Simulation summary

A Mg substitutional on Zn paired with H in an interstitial position in IGZO [P2/m] (Ga and Zn ordered in rows, charge +1, atom: Zn with 5 O at 1.93 to 2.26 Å, 2.2 Å from the defect) was studied in r2SCAN, where its Bader charge of Zn (ground state) equals 1.33 e and its change in the Bader charge of Zn (from the perfect crystal) equals 0.00 e.
N on O's site next to P on Si's site in alpha-quartz SiO2 [P3221] (charge -1, spin 1/2, about C1 symmetry, nucleus: O with 1 Si at 1.60 Å and 1 P at 1.71 Å, 1.71 Å from the atom with the most spin) was studied in HSE06 (remark: this charge is never the stable one), where its net p spin on the atom (in its PAW sphere) equals 0.132 electrons.
Within r²SCAN+rVV10, AlMe3 adsorbed on bare amorphous HfO2 (coverage 0.84 per nm², intact) (remark: one small patch, and a learned potential made the glass) is found to have a deformation energy of the surface of 1.30 eV, a deformation energy of the adsorbate of 1.68 eV, an interaction energy of the deformed adsorbate and surface of -5.51 eV and a nonlocal dispersion term of the adsorption energy of -0.55 eV.
Within rev-vdW-DF2, CH2CHCHCH2O(ads) → CH2CHCCH2O(ads) + H(ads) on the Ru(10-11) surface (remark: not checked against measurements) is found to have a reaction energy (each species adsorbed separately) of -0.47 eV.